Calculated properties

- Cu8GaSi2 (space group Immm): r2SCAN formation enthalpy -0.05 eV per atom
- Mg3LaAl8 (space group P3m1): PET-OMat-S (machine-learned potential) formation enthalpy -0.17 eV per atom
- ordered Sc8Se0.5S0.5 (space group P-62m): r2SCAN formation enthalpy -0.44 eV per atom
- Cs2PdTe2 (space group Immm): HSE06 (remark: doubtful: it includes the strain energy of another functional's geometry) formation enthalpy -0.99 eV per atom
- YSc3CNS2 (space group C2/m): PET-OMat-S (machine-learned potential) formation enthalpy -1.62 eV per atom
- Ni2In3Au5Ag2 (space group Imm2): r2SCAN formation enthalpy -0.09 eV per atom
- CaCr2B6 (space group Immm): PBEsol formation enthalpy -0.49 eV per atom
- Al3Ga3P5As (space group P1): rVV10 (remark: doubtful: it includes the strain energy of another functional's geometry) formation enthalpy -0.51 eV per atom
- ordered W0.6Mo0.4S1.4Se0.6 (space group Cm): r²SCAN+D3(BJ) formation enthalpy -0.92 eV per atom
- Ba2In5Al3 (space group P-4m2): LDA (remark: doubtful: it includes the strain energy of another functional's geometry) formation enthalpy -0.36 eV per atom
- NbCoAl (space group Pnma): r²SCAN+rVV10 formation enthalpy -0.30 eV per atom
- Ta2RuCo5 (space group Cmmm): HSE06 formation enthalpy 0.15 eV per atom